DFT results

We ran the study of doping limits (r²SCAN, against HSE06's band edges) on In4Ga2O9 (C2/c) and found that its CBM energy minus n-type Fermi-level pinning energy is -1.85 eV and its p-type doping limit above the VBM is 1.56 eV.

When Er6NiI10 (P-1) is calculated with the study of doping limits (r²SCAN+rVV10, against HSE06's band edges), the CBM energy minus n-type Fermi-level pinning energy is -0.72 eV and the p-type doping limit above the VBM is -0.43 eV.

We ran the study of doping limits (r²SCAN+rVV10, against HSE06's band edges) on GeSi3H2Cl2 (Pm) and found that its CBM energy minus n-type Fermi-level pinning energy is 0.45 eV.

We ran the study of doping limits (r²SCAN, against HSE06's band edges) on ZnO (I4/m) and found that its CBM energy minus n-type Fermi-level pinning energy is -1.28 eV.

We ran the study of doping limits (r²SCAN+rVV10, against HSE06's band edges) on TeO2F2 (P2_1/c) and found that its CBM energy minus n-type Fermi-level pinning energy is 0.11 eV.

When GeAs4Te7 (P-3m1) is calculated with the study of doping limits (r²SCAN+rVV10, against HSE06's band edges), the CBM energy minus n-type Fermi-level pinning energy is 0.55 eV and the p-type doping limit above the VBM is 0.01 eV.

When La4Cu4O4SeS3 (P4mm) is calculated with the study of doping limits (r²SCAN, against HSE06's band edges), the CBM energy minus n-type Fermi-level pinning energy is 1.96 eV and the p-type doping limit above the VBM is -0.43 eV.

We ran the study of doping limits (r²SCAN+rVV10, against HSE06's band edges) on W3SeS5 (Cm) and found that its CBM energy minus n-type Fermi-level pinning energy is -0.94 eV and its p-type doping limit above the VBM is -1.38 eV.

When Zn2GeO4 (R-3) is calculated with the study of doping limits (r²SCAN, against HSE06's band edges), the CBM energy minus n-type Fermi-level pinning energy is -0.85 eV, the p-type doping limit above the VBM is 1.38 eV and the minimum of the electron and hole doping limits is -0.85 eV.

When GaNb3O9 (Pmc21) is calculated with the study of doping limits (r²SCAN, against HSE06's band edges), the CBM energy minus n-type Fermi-level pinning energy is 0.26 eV.

We ran the study of doping limits (r²SCAN+rVV10, against HSE06's band edges) on Cu2HgSnTe2Se2 (C2) and found that its CBM energy minus n-type Fermi-level pinning energy is -0.02 eV and its p-type doping limit above the VBM is -0.05 eV.

When CdInAsS (R3m) is calculated with the study of doping limits (r²SCAN+rVV10, against HSE06's band edges), the CBM energy minus n-type Fermi-level pinning energy is -0.53 eV.

When Sn2GeO6 (P321) is calculated with the study of doping limits (r²SCAN, against HSE06's band edges), the CBM energy minus n-type Fermi-level pinning energy is -2.05 eV and the p-type doping limit above the VBM is 1.39 eV.

We ran the study of doping limits (r²SCAN, against HSE06's band edges) on Sr3Sc2O5Te (P4/mmm) and found that its CBM energy minus n-type Fermi-level pinning energy is 0.42 eV, its p-type doping limit above the VBM is -0.11 eV and its minimum of the electron and hole doping limits is -0.11 eV.

We ran the study of doping limits (r²SCAN, against HSE06's band edges) on Ca3PbSn4O12 (Pm) and found that its CBM energy minus n-type Fermi-level pinning energy is 0.23 eV.

When c-Zr3N4 (I-43d) is calculated with the study of doping limits (r²SCAN, against HSE06's band edges), the CBM energy minus n-type Fermi-level pinning energy is -0.10 eV and the p-type doping limit above the VBM is 0.20 eV.

We ran the study of doping limits (r²SCAN, against HSE06's band edges) on CdZn19Sn20N40 (P1) and found that its CBM energy minus n-type Fermi-level pinning energy is -1.17 eV and its p-type doping limit above the VBM is 1.47 eV.

When InAl3N4 (Cm) is calculated with the study of doping limits (r²SCAN, against HSE06's band edges), the CBM energy minus n-type Fermi-level pinning energy is -0.28 eV, the p-type doping limit above the VBM is 0.36 eV and the larger of the n-type and p-type doping limits is 0.36 eV.

When InGa2O3N (Ima2) is calculated with the study of doping limits (r²SCAN, against HSE06's band edges), the CBM energy minus n-type Fermi-level pinning energy is -0.67 eV and the p-type doping limit above the VBM is 2.43 eV.

We ran the study of doping limits (r²SCAN, against HSE06's band edges) on Cs8NaLi3Ge12As4 (R3) and found that its CBM energy minus n-type Fermi-level pinning energy is 0.71 eV.

We ran the study of doping limits (r²SCAN, against HSE06's band edges) on LaTiO2N (I2_12_12_1) and found that its CBM energy minus n-type Fermi-level pinning energy is 0.68 eV and its p-type doping limit above the VBM is 1.57 eV.

When Mg2CdZnS4 (I-42m) is calculated with the study of doping limits (r²SCAN, against HSE06's band edges), the CBM energy minus n-type Fermi-level pinning energy is -0.18 eV and the p-type doping limit above the VBM is 0.25 eV.

When Ba4GeP4 (P-43n) is calculated with the study of doping limits (r²SCAN+rVV10, against HSE06's band edges), the CBM energy minus n-type Fermi-level pinning energy is 0.14 eV, the p-type doping limit above the VBM is 0.20 eV and the larger of the n-type and p-type doping limits is 0.20 eV.

When YAl3O6 (C2/c) is calculated with the study of doping limits (r²SCAN, against HSE06's band edges), the CBM energy minus n-type Fermi-level pinning energy is 0.39 eV and the p-type doping limit above the VBM is 1.12 eV.

When Sc2GeSe4 (Fd-3m) is calculated with the study of doping limits (r²SCAN+rVV10, against HSE06's band edges), the CBM energy minus n-type Fermi-level pinning energy is 1.10 eV and the p-type doping limit above the VBM is -0.35 eV.

We ran the study of doping limits (r²SCAN+rVV10, against HSE06's band edges) on HfGeSe3 (Pnma) and found that its CBM energy minus n-type Fermi-level pinning energy is 0.12 eV, its p-type doping limit above the VBM is -0.09 eV and its minimum of the electron and hole doping limits is -0.09 eV.

When NaAlSe2 (I4/mcm) is calculated with the study of doping limits (r²SCAN+rVV10, against HSE06's band edges), the CBM energy minus n-type Fermi-level pinning energy is 1.26 eV.

When SrCaTi2O6 (Pmn2_1) is calculated with the study of doping limits (r²SCAN, against HSE06's band edges), the CBM energy minus n-type Fermi-level pinning energy is -1.02 eV.

We ran the study of doping limits (r²SCAN+rVV10, against HSE06's band edges) on BC18OF15 (P-1) and found that its CBM energy minus n-type Fermi-level pinning energy is 2.67 eV and its p-type doping limit above the VBM is 2.70 eV.

We ran the study of doping limits (r²SCAN+rVV10, against HSE06's band edges) on ScSbSe3 (R3m) and found that its CBM energy minus n-type Fermi-level pinning energy is 0.88 eV and its p-type doping limit above the VBM is -0.52 eV.

We ran the study of doping limits (r²SCAN+rVV10, against HSE06's band edges) on As2S3 (P21/c) and found that its CBM energy minus n-type Fermi-level pinning energy is 0.37 eV and its p-type doping limit above the VBM is 0.07 eV.

We ran the study of doping limits (r²SCAN+rVV10, against HSE06's band edges) on Cu2CdSiTe2Se2 (Fmm2) and found that its CBM energy minus n-type Fermi-level pinning energy is 0.61 eV and its p-type doping limit above the VBM is -0.11 eV.